{"compound": "first-order saddle point for O diffusion into the stepped Ru(101̄5) surface", "system": "weakest-bound O_ads of 15 per cell (14.8 atoms nm⁻²), between its minimum-energy sites on the surface and in the first 2.15 Å below, coadsorbates staying on the surface", "method": "rev-vdW-DF2", "remark": "the highest saddle may be that of a move along the surface", "maximum displacement d_max of any host atom in response to all O in the supercell [Å]": 1.51, "lattice distortion energy of the host per cell, induced by all O atoms together [eV]": 4.58}
{"compound": "subsurface S_i in Al₃Ti(110) (Al termination)", "system": "1.4 S atoms/nm², lowest-energy site 2.15–5 Å below the surface", "method": "rev-vdW-DF2", "remark": "metastable, as a structure with a displaced host atom lies over 1 eV lower", "maximum host-atom displacement [Å]": 0.48, "host-lattice strain energy [eV]": 2.31}
{"compound": "transition state of silicon in-diffusion at the Al–Ru-terminated RuAl(110) surface", "system": "silicon at 1.3 atoms/nm², between the lowest-energy surface site and the lowest-energy site 2.15–4.3 Å deep", "method": "rev-vdW-DF2", "remark": "the saddle leads to a state with a displaced host atom", "maximum host-atom displacement [Å]": 0.91, "host-lattice strain energy [eV]": 4.79}
{"compound": "O_i beneath the ferromagnetic Ni(111) surface", "system": "O coverage 4.2 atoms/nm² (2 per cell), most weakly bound atom at its most stable site 2.15–4.3 Å below the surface, the rest staying adsorbed", "method": "rev-vdW-DF2", "maximum displacement d_max of any host atom in response to all O in the supercell [Å]": 0.29, "lattice distortion energy of the host per cell, induced by all O atoms together [eV]": 0.98}
{"compound": "subsurface Cl_i in Mo(111)", "system": "1.9 Cl atoms/nm², lowest-energy site 2.15–4.3 Å below the surface", "method": "rev-vdW-DF2", "maximum host-atom displacement [Å]": 0.67, "host-lattice strain energy [eV]": 4.14}
{"compound": "O/CoSi₂(110) (Co–Si-terminated surface)", "system": "O areal density 1.2 nm⁻², minimum-energy site", "method": "rev-vdW-DF2", "maximum host-atom displacement [Å]": 0.06, "host-lattice strain energy [eV]": 0.06}
{"compound": "atomic F on the Ru/Si-terminated CsCl-type RuSi(110) surface", "system": "9.6 F/nm² adlayer (7 per cell), weakest-bound atom in its most stable position, in the presence of the other adatoms", "method": "rev-vdW-DF2", "remark": "metastable, as a structure with another adatom moved lies lower", "maximum displacement d_max of any host atom in response to all F in the supercell [Å]": 0.74, "lattice distortion energy of the host per cell, induced by all F atoms together [eV]": 3.51}
{"compound": "transition state for diffusion of H into the Si-terminated C49-TiSi2(021) surface", "system": "axes a < c < b, the most weakly bound atom of an adsorbed layer of 9.8 H atoms/nm² (8 per cell), with the others left on the surface, between its most stable site on the surface and that up to 2.37 Å deep", "method": "rev-vdW-DF2", "remark": "the real surface would probably be partly covered by its own adatoms", "maximum displacement d_max of any host atom in response to all H in the supercell [Å]": 0.39, "lattice distortion energy of the host per cell, induced by all H atoms together [eV]": 1.31}
{"compound": "subsurface Si_i in Nb(110)", "system": "1.6 Si atoms/nm², lowest-energy site 2.15–4.3 Å below the surface", "method": "rev-vdW-DF2", "remark": "metastable, as a structure with a displaced host atom lies lower", "maximum host-atom displacement [Å]": 0.73, "host-lattice strain energy [eV]": 3.16}
{"compound": "subsurface interstitial N under the ferromagnetic Co(0001) surface", "system": "the most weakly bound atom of an adsorbed layer of 10.5 N atoms/nm² (5 per cell), with the others left on the surface, most stable site up to 2.15 Å deep", "method": "rev-vdW-DF2", "remark": "metastable, as a structure with another adatom moved lies lower", "maximum displacement d_max of any host atom in response to all N in the supercell [Å]": 0.59, "lattice distortion energy of the host per cell, induced by all N atoms together [eV]": 1.50}
{"compound": "F in a subsurface interstitial site below the N-terminated (101̄1) face of TaN in the ε phase", "system": "F coverage 9.5 atoms/nm² (8 per cell), most weakly bound atom at its most stable site 2.15–4.3 Å below the surface, the rest staying adsorbed", "method": "rev-vdW-DF2", "maximum displacement d_max of any host atom in response to all F in the supercell [Å]": 0.29, "lattice distortion energy of the host per cell, induced by all F atoms together [eV]": 2.37}
{"compound": "F(ads) on the Rh (100) facet", "system": "10.4 F/nm² adlayer (6 per cell), weakest-bound atom in its most stable position, in the presence of the other adatoms", "method": "rev-vdW-DF2", "maximum displacement d_max of any host atom in response to all F in the supercell [Å]": 0.09, "lattice distortion energy of the host per cell, induced by all F atoms together [eV]": 0.28}